DFT results

clean hexagonal La2O3(0001), ordered monolayer of the phosphonic acid C12H27O3P (R-PO(OH)2 → RPO3H* + H*, R = dodecyl, H* on a surface anion), areal density 2.99 nm⁻², 2-molecule supercell
functional: optB88-vdW on rev-vdW-DF2 geometries
remark: not checked against measurements; protons moved, so the layer isn't quite the equation's product; includes a rearrangement of the surface
energy of reaction per attached molecule starting from the unfunctionalised substrate and the gas (negative if downhill): -4.99 eV

GaEt3 adsorbed on fluorinated bixbyite In2O3(111), with 3.4 bridging F per nm², molecular adsorption, coverage 0.56 nm⁻²
functional: r2SCAN+rVV10
remark: at best metastable, as a reacted form is lower in r2SCAN+rVV10
Bader charge on the adsorbate (net, positive for electron loss): 0.07 e
change in vacuum level on adsorption: -0.12 eV

Ru (P63/mmc), randomly placed Ti atoms on Ru sites, 3.1 per 100 lattice sites
functional: DFT (PBEsol)
N(E_F): 0.79 states/(eV atom)

a shorted capacitor of polar (Pca21) Hf0.5Zr0.5O2 (001) between Mo(110) electrodes, 8 cation planes thick, ordered alloy, bcc Mo strained to fit the film, abrupt single-domain model, polarization counted from cubic fluorite, with Sr in place of all the outermost cations and 1 O removed for each outermost cation at its top interface, polarized away from the top interface
functional: LDA on r2SCAN+rVV10 geometries
remark: not checked against measurements
n-type Schottky barrier shift at the top interface with respect to the stoichiometric case: 0.61 eV

hexagonal Ti2AlC (#194), gallium dopant on an aluminum site (Ga(Al))
functional: PBEsol on r2SCAN geometries
remark: not checked against measurements
heat of solution of gallium (references: bulk Ga and bulk Al): -0.25 eV

polar orthorhombic (Pca21) Hf0.5Zr0.5O2 with Zn on 3.12% of the cation sites and compensating vacancies on 1.56% of the O sites, clamped to the polar phase's (111) plane at -2% biaxial strain, in its own lowest orientation, one quasi-random Zr16Hf15ZnO63 cell
functional: HSE06 on r2SCAN+rVV10 geometries
remark: not checked against measurements
total energy difference with respect to the Pca2_1 ferroelectric film: 0.0 meV per formula unit

α-cristobalite SiO2(101) surface with a single-silanol density of 4.9 nm⁻², reaction O-H* + FeCp2 → O-Fe(C5H5)* + CpH (first ligand exchange), 1.63 nm² supercell
functional: r2SCAN+rVV10
ZPE contribution to the adsorption energy of the precursor state before reaction: 0.01 eV
zero-point energy correction to the reaction energy from the separated reactants to the separated products: -0.09 eV

α-BeO, helium hopping between interstitial positions, path: the lowest for long-range travel along one line, charge 0
functional: HSE06 hybrid DFT
remark: not checked against measurements
lowest principal value of the migration dipole tensor, P_saddle − ⟨P_ground⟩ with the ground state averaged over its orientations (positive when it dilates the lattice): -5.0 eV
intermediate principal value of the saddle-point elastic dipole tensor relative to the orientation-averaged ground state (positive = expansive): 7.1 eV
ΔP_max, largest principal elastic dipole of the transition state after subtracting the orientation-averaged ground-state dipole (positive for dilatation of the crystal): 7.1 eV

tetragonal Ti2N (#136), interstitial helium atom (He(i)), at 1 bar He, assuming no compound formation
functional: RPBE on rescaled r2SCAN geometries
remark: not checked against measurements
log₁₀ solubility of He (He/host atomic ratio) at 100 °C: -50.1
log₁₀ solubility of He (He/host atomic ratio) at 400 °C: -30.3
log₁₀ solubility of He (He/host atomic ratio) at 800 °C: -21.1

RuO4 adsorbate on the (110) face of fluorinated rutile SnO2, 4.7 terminal F/nm² and 4.7 bridging F/nm², molecular adsorption, coverage 0.78 nm⁻²
functional: ωB97M-V//r2SCAN+rVV10
remark: not checked against measurements; depends on the slab's thickness
ΔE_ads (negative means binding): -0.44 eV

inward diffusion of Cl at the Si-terminated NbSi2(10-12) surface, 1.0 Cl atoms/nm², from its most stable site up to 2.15 Å deep to that 2.15 to 4.3 Å deep
functional: RPBE on rescaled rev-vdW-DF2 geometries
remark: not checked against measurements; a host atom moved far off its site; metastable, as a structure with a displaced host atom lies over 1 eV lower; the saddle leads to a state with a displaced host atom; not the effective barrier, as the route passes a lower minimum that would trap the atom
energy of the saddle point relative to the starting site, without zero-point energy: 1.29 eV

amorphous Ga-Zn oxide (Ga:Zn = 1:2), O atom (bonded to 2 Ga and 1 Zn; 3.69 Å from the defect) at interstitial H (charge +1; as a hydroxyl; nearest metals Ga at 2.2 Å, Ga at 2.4 Å, Zn at 2.5 Å, Zn at 2.7 Å and Zn at 2.9 Å)
functional: r2SCAN meta-GGA
remark: not checked against measurements; a learned potential made the glass; without the cell's charged background, about 0.2 eV higher per unit of positive charge; with the core hole its sign may differ
O 1s XPS binding energy shift (initial-state approximation) referenced to the mean of all O sites in the defect-free film: 0.47 eV
initial-state oxygen 1s core-electron binding energy minus that of the same atom without the defect: 0.29 eV

Nb (Im-3m), free-standing 3.99 nm thick (110) film, 17 atomic layers, 300 K, current along [001]
functional: RPBE on rescaled r2SCAN geometries
remark: not checked against measurements; a lower magnetic state may have been missed
ballistic electrical conductance per unit transverse length: 88.0 G₀/nm
ballistic conductance normalised to cross-sectional area: 1.70 ×10¹⁵ S/m²
Sharvin conductance per unit area relative to the bulk value: 0.897
ratio of electrical conductivity to that of the bulk for a common constant relaxation time: 0.831

tetragonal HfO2:Ca,Mo (P42/nmc, 3.12% Ca and 3.12% Mo relative to all cations), no applied stress, one SQS realization with cell contents Hf30CaMoO64
functional: r2SCAN+rVV10
remark: not checked against measurements
minimum pseudocubic lattice parameter: 5.063 Å
median of the three pseudocubic lattice parameters: 5.066 Å
long-axis lattice parameter of the pseudocubic cell: 5.186 Å

a-In–Ga–Zn–O with cation ratio In:Ga:Zn = 1:1:4, O atom (neighbours Ga at 1.86 Å (which has 3 O), Zn at 1.94 Å (4 O), In at 2.05 Å (6 O); 3.19 Å from the defect) at an O vacancy holding one H (charge -1; as H on metal; the missing O was bonded to 1 Ga and 2 Zn; nearest metals Zn at 1.4 Å, Ga at 1.8 Å, Zn at 2.0 Å, Zn at 3.4 Å and In at 3.6 Å)
functional: r2SCAN ΔSCF
remark: not checked against measurements; a learned potential made the glass; it may ionize in a larger cell; metals trap two of the electrons, and in HSE06 such forms are almost never as stable as charge +1; without the cell's charged background, about 0.2 eV higher per unit of positive charge
oxygen 1s core-level binding energy minus its mean value in the film without defects: -0.82 eV

MoN (Pnma), Cd migration by the vacancy mechanism, on Mo's site, paired with a vacancy of Mo, axes b < c < a
functional: PBEsol on r2SCAN geometries
remark: the same calculation in r2SCAN missed its lab check; the perfect host can distort, which makes this less sure; a structure wasn't relaxed in its final electronic state
diffusion activation energy at constant vacancy concentration: 2.78 eV

anion-site P-doped (2.08%) layered hexagonal GaN, constrained flat, fully relaxed Ga48PN47 supercell
functional: r2SCAN+rVV10
remark: not checked against measurements
a-axis lattice constant: 3.311 Å
c lattice parameter: 4.771 Å

Sn-on-Ga substitutional defect near the amorphous HfO2/amorphous InGaZnO4 heterointerface, 1.2 Å deep in a-InGaZnO4, measured from interface 1
functional: HSE06 hybrid DFT
remark: one site in one model; shallow levels aren't counted; includes a wider rearrangement of the stack
stable charge state across the a-InGaZnO4 band gap: 1 e

monoclinic Ga2O3, lithium dopant on a gallium site neighboring a carbon dopant on an oxygen site (Li(Ga)–C(O)), charge +1, spin 1/2, on the Ga site with 6 O at a mean 2.00 Å and the O site with 4 Ga at a mean 2.01 Å, about Cs symmetry, nucleus: O with 3 Ga at 1.83 to 1.88 Å, 2.62 Å from the atom with the most spin
functional: HSE06 hybrid DFT
remark: this charge is never the stable one
¹⁷O HFC principal value A_ii (lowest in magnitude): -23.5 MHz
intermediate-magnitude principal value of the ¹⁷O hyperfine tensor: -23.6 MHz
largest-magnitude principal value of the ¹⁷O hyperfine tensor: -42.0 MHz
core correction A_1c to the ¹⁷O Fermi-contact hyperfine coupling: 4.53 MHz

monoclinic HfO2, tin dopant on a hafnium site neighboring a nitrogen dopant on an oxygen site (Sn(Hf)–N(O)), charge +2, spin 1/2, on the O site with 3 Hf at a mean 2.08 Å, about C1 symmetry, nucleus: N with 1 O at 1.39 Å and 2 Hf at 2.14 to 2.24 Å, part of the defect and with the most spin
functional: HSE06 hybrid DFT
a_iso(¹⁴N): 33.4 MHz
¹⁴N anisotropic hyperfine constant b (A∥ = a + 2b): 40.4 MHz
C_Q(¹⁴N): -7.15 MHz
nuclear quadrupole coupling asymmetry η: 0.51
spin density integrated over the atom's Voronoi cell: 0.784 electrons
spin-up minus spin-down s occupation in the atom's PAW sphere: 0.022 electrons

P42/nmc-phase ZrO2 whose cation sites are 6.25% Nd and whose O sites are 1.56% vacant, the vacancies compensating the dopant, +2% biaxial strain relative to the polar phase's (001) plane, lowest-energy orientation for this phase, one Zr30Nd2O63 SQS cell
functional: r2SCAN meta-GGA
remark: the same calculation in r2SCAN+rVV10 missed its lab check; the tetragonal cell is distorted, and is tetragonal only on average
total energy difference with respect to the Pca2_1 ferroelectric film: -2.4 meV per formula unit

bare Rh(111), band of the rock of CH3 bonded to N (the highest in wavenumber of 3 such; one mode per cell) at the reacting site after the step SiMe3(NMe2) → SiMe3* + NMe2*, 1.0 nm² cell
functional: r2SCAN+rVV10
remark: such values missed their lab check in r2SCAN+rVV10; the product may have lower forms
harmonic frequency ω: 1201 cm^-1
harmonic freq. (deuterated, H → D): 1051 cm^-1

(K, Ta) co-doped Ruddlesden-Popper Sr5Ti4O13 (2 K on Sr sites and 2 Ta on Ti sites per 2 formula units), lowest-energy configuration found, zero stress, space group C2
functional: HSE06 on r2SCAN+rVV10 geometries
remark: not checked against measurements
calculated energy gap: 3.6 eV

cubic CoFe (#221), pure shear stress on the (112) plane in the [-1-11] direction
functional: r2SCAN meta-GGA
remark: not checked against measurements
γ_eng at τ_peak: 22.3 %